DFT results

Q: What does PET-OMAD-S (machine-learned potential) give for Ir1 P1 Zr1 (F-43m, no. 216) (remark: without LO-TO splitting)?
A: The highest zone-center phonon frequency is 252 cm⁻¹.

Q: What does PBEsol give for In3AuSb4 (I-42m) (remark: without LO-TO splitting)?
A: The highest zone-center phonon frequency is 171 cm⁻¹.

Task: estimate the PET-MAD-S 1.6 (machine-learned potential) result for Ba1 Cu1 Pd1 Si1 (R3m, no. 160) (remark: without LO-TO splitting).
Answer: highest zone-center phonon frequency 302 cm⁻¹

Q: What does PBEsol give for Ta3Ir (Pm-3n) (remark: without LO-TO splitting)?
A: The highest zone-center phonon frequency is 274 cm⁻¹.